Calculated properties

compound & symmetry & system & functional & remark & result \\
\hline
ordered MgS0.25Se0.75 & Pmm2 & - & HSE06 & - & cell volume per atom 25.4 A^3/atom \\
MnIr2In4 & R-3m & - & BEEF-vdW & not the ground state & cell volume per atom 19.6 A^3/atom \\
V2CAs2 & R-3m & +1.5% equibiaxial strain in (0001) & r²SCAN+D3(BJ) & - & cell volume per atom 14.8 A^3/atom \\
InCuAuZr & F-43m & cell parameters taken from ZrRhCuIn & TPSS & - & average DOS within approximately ±0.2 eV of the Fermi level 0.354 states/eV per atom; Fermi velocity averaged over the Fermi surface 6.389 10⁵ m/s \\
Fe2PbCl6 & P-31m & cell parameters taken from PbMn2Cl6 & r²SCAN & - & average DOS within approximately ±0.2 eV of the Fermi level 1.087 states/eV per atom; spin polarization around the Fermi energy -100 %; maximum site-projected spin moment 3.620 μB \\
Sn3V2S6Se4 & P3m1 & +3% [11-20] uniaxial strain & rev-vdW-DF2 & - & cell volume per atom 22.3 A^3/atom \\
ordered Hg0.4Zn0.6S0.2Se0.8 & R3m & - & PBEsol+D3(BJ) & - & heat of formation -0.41 eV/atom \\
In5FeY & P4/mmm & - & PBEsol & not the ground state & reflectance at 589 nm 64.50 %; real refractive index (589 nm) 4.164; imaginary refractive index (589 nm) 4.500; real refractive index (193 nm) 0.756; imaginary refractive index (193 nm) 2.316 \\